Simulation summary

## La₄Ba₃Se₉ (space group R3)
SevenNet-l3i5 (machine-learned potential) results
incompressibility: 39 GPa